Compound, Space group, Case, Functional, Remark, E_f [eV per atom], lab value
Ru2BC, P-6m2, 2 + 2 superlattice, r²SCAN, -, 0.06, -
NaRhSe₂, R-3m, -, r²SCAN, -, -0.83, -
HfZrW₂Si₂, Fmm2, -, r²SCAN, -, -0.44, -
ScAlN₂, Pmc2₁, -, r²SCAN, doubtful: it relaxed to a cell whose proportions differ from the given one's by over 8%, -1.75, -
HgRu₂P, Cmcm, -, GGA-PBEsol, -, -0.20, -
orthorhombic Cu₂GeSe₃, Imm2, -, HSE, doubtful: it includes the strain energy of another functional's geometry, -0.35, "formation enthalpy -173.9 kJ/mol (298 K, EMF)"
TiGaRuIr, P3m1, 3 + 3 superlattice, vdW-DF2, doubtful: it includes the strain energy of another functional's geometry, -0.51, -
MgYCuAsP, P3m1, 1/1 SL, WC, doubtful: it includes the strain energy of another functional's geometry, -0.88, -
HfZrNi4Si4, Cmmm, 1 + 1 superlattice, r²SCAN, -, -0.81, -
2H-AgGaO₂, -, -, PBEsol+D3, -, -1.45, -
NbVC₂, Pmmn, 4/4 SL, SevenNet-l3i5 (machine-learned potential), -, -0.47, -
MgVIrZn, F-43m, -, GGA-PBEsol, -, -0.24, -
NbMoAs₂, C2, 3/3 SL, GGA-PBEsol, -, -0.50, -
Sc₃BiSeS, Pmmn, 2/2 SL, SevenNet-l3i5 (machine-learned potential), -, -1.35, -
Ga₂PSb, C2/m, -, DFT-LDA, doubtful: it includes the strain energy of another functional's geometry, -0.05, -
Sc₂ZnSe, Cmcm, -, r²SCAN, -, -1.11, -
TiNbCo₄, Pmma, 2/2 SL, GGA-PBEsol, -, -0.24, -
Rb₂MnBr₂Cl₂, Cmm2, 2/2 SL, r²SCAN, not the ground state, -1.90, -
TiRh₄ZnCdAl, P4/mmm, 1/1 SL, GGA-PBEsol, -, -0.66, -
TiNbCoNiCu2, P-3m1, 2 + 2 superlattice, GGA-PBEsol, -, -0.09, -
TaNb₃Ni₄, I4mm, -, DFT-LDA, doubtful: it includes the strain energy of another functional's geometry, -0.17, -
L12 TiZn₃, -, -, DFT-LDA, doubtful: it includes the strain energy of another functional's geometry, -0.21, -
Pt2Rh2CuAl3, Pmmm, 1 + 1 superlattice, DFT-LDA, doubtful: it includes the strain energy of another functional's geometry, -0.87, -
BaSrCuO₃, Pmmn, 2/2 SL, GGA-PBEsol, -, -2.10, -